First-principles data

RhZn2Al6 (10-10) in P-62m, 12.3 Å thick by HSE03 (remark: doubtful: it includes the strain energy of another functional's geometry) -> surface energy 0.8 J/m²
Sc4AgGa2Al in R-3m, neutral Al_Sc defect (next to 1 Ag, 3 Al and 4 Ga), 32-atom cell, chemical potentials of the pure elements by PBEsol -> formation energy 0.8 eV
Ba8CuGa2 in C2/m by PET-OMat-S (machine-learned potential) -> formation energy -0.1 eV per atom
Li5CuO4 (100) in C2/m, 8.9 Å thick by TPSS -> ionization energy 5.4 eV
Ga6Al2N5As3 in P1, neutral As_i defect, 32-atom cell, chemical potentials of the pure elements by PBEsol -> formation energy 2.5 eV
CaMgCu2P2 in P-3m1, neutral P interstitial, 24-atom cell by PBEsol -> density of states within about 0.4 eV of the Fermi level 0.255 states/eV per atom
TiAlV2C4 (010) in C2/m, 7.4 Å thick by HSEsol -> calculated band gap 0.0 eV
ScCo2ZnGe2 (11-20) in P-3m1, 7.9 Å thick by HSE06 -> calculated band gap 0.0 eV
BaCu2In in R-3m by PBEsol -> elastic Debye temperature 202.8 K
IrRh2CoAl4 in R-3m by r2SCAN+rVV10 -> density of states within about 0.2 eV of the Fermi level 0.360 states/eV per atom
FeBi2F8 in C2/m, (100) surface, 9.3 Å film by HISS -> magnetic moment 0.4 μB per atom
NbMnRuIr in F-43m by OFR2 -> magnetic moment 1.2 μB per atom
Al5P4Sb in I-4, (100) surface, 4.4 Å film by HSE06 -> electron affinity 4.8 eV
TlLaCu2Cl6 in R-3 by r2SCAN (remark: doubtful) -> hole mass (harmonic mean over directions) 5.396 m_e
B1 MgO, Ag_Mg defect, 1/16 substitution by HSE06 (remark: doubtful: it includes the strain energy of another functional's geometry) -> substitution energy 7.5 eV
PbCdSn2Te3Se in Pmmm by PBEsol -> formation energy -0.3 eV per atom